DFT results

| crystal | space group | system | method | remark | result |
|---|---|---|---|---|---|
| the gas-phase dissociative electron attachment e⁻ + HfCl2I → HfClI + Cl⁻ | - | - | r2SCAN-D4//ωB97X-D3(BJ) | not checked against measurements | thermochemical threshold energy at 0 K 1.85 eV |
| TiNCl3* → TiNCl2* + Cl* on N/Ti-terminated TiN(100) | - | - | optB88-vdW//rev-vdW-DF2 | this method puts whole depositions too far uphill | reaction energy (each species adsorbed separately) 0.30 eV |
| clean Ge(001)-(2×1) apart from the reaction site | - | reaction C(CH3)3* → H* + CH2C(CH3)2(g) (β-hydride elimination; the group's β H atom goes to a surface Ge atom that is two bonds from its site) at the two atoms of one dimer (Ge-C(CH3)3 and Ge-H), 2.56 nm² cell | r2SCAN+rVV10 | not checked against measurements | reaction energy (to the separated products) 1.87 eV; reaction energy (to the adsorbed products, before desorption) 0.81 eV; desorption energy of the gaseous product 1.06 eV |
| monoclinic zirconia | P21/c | C at an interstitial site (C_{i}), charge +4, C1 symmetry, local vibrational mode: the 2nd highest of 4 | PBEsol at r2SCAN's lattice | its lab check passed, but had no case like this; the structure may be metastable in r2SCAN | harmonic wavenumber 1401 cm-1 |